Computed values

compound & space group & experiment & theory & remark & θ$_D$ from elastic constants [K] \\
\hline
trigonal BGa$_3$P$_3$Sb & P3m1, #156 & - & PBEsol & - & 344.7 \\
orthorhombic NiAg$_5$ & Cmmm, #65 & - & PBEsol & - & 258.5 \\
Sr4SSe3 & P4/mmm & - & r2SCAN & - & 285.9 \\
monoclinic Nb$_3$Al$_5$As & C2, #5 & - & PBEsol & - & 471.4 \\
NbWAl & I4mm & - & PBEsol & - & 391.7 \\
monoclinic La$_4$Ga$_3$Si$_5$ & Cm, #8 & - & PBEsol & - & 326.5 \\
tetragonal Zn$_2$SiO$_4$ (zinc silicate) & I-42m, #121 & Zn2SiO4 (willemite, R-3): Debye temperature = 815 K (298 K, calorimetric, effective value from heat capacity at room temperature) & AM05+U & - & 451.3 \\
triclinic CdGaAlSSe$_3$ & P1, #1 & - & PBEsol & - & 240.1 \\
rhombohedral KZnSH & R-3m, #166 & - & PBEsol & - & 341.5 \\
tetragonal Zr$_2$InAl & P4/mmm, #123 & - & PBEsol & - & 351.6 \\
InGa3As3Sb & Pm & - & optPBE-vdW & - & 259.9 \\
rhombohedral CsScS$_2$ & R-3m, #166 & - & PBEsol & - & 315.6 \\
WPt2Cu & P4/mmm & - & HSE06 & - & 343.6 \\
tetragonal La$_2$SiO$_5$ (lanthanum oxyorthosilicate) & I4$_1$/amd, #141 & - & PBEsol & - & 428.0 \\
GaAl2Sb3 & P3m1 & - & PBEsol & - & 271.1 \\
Ag2SrSnCl6 & R3 & - & HSE06 & - & 141.3 \\
tetragonal Al$_3$BP$_4$ & P-4m2, #115 & - & PBEsol & - & 590.1 \\
tetragonal Sr$_2$MgCrO$_6$ & I4/m, #87 & - & PBEsol & doubtful & 519.9 \\
CoCuAl2 & Pmc21 & - & PBEsol & - & 455.0 \\
hexagonal In$_3$VNi$_2$Se$_6$ & P-62m, #189 & - & MACE-MPA-0 (machine-learned potential) & - & 170.2 \\
trigonal CsK$_2$Br$_3$ & P-3m1, #164 & - & PBEsol & - & 145.6 \\
NbFeCoSi & F-43m & - & BEEF-vdW & - & 453.1 \\
LuSbO3 & R3m & - & MACE-MPA-0 (machine-learned potential) & - & 290.9 \\
monoclinic InGa$_2$Sb$_3$ & C2/m, #12 & - & PET-OMAD-S (machine-learned potential) & - & 200.4 \\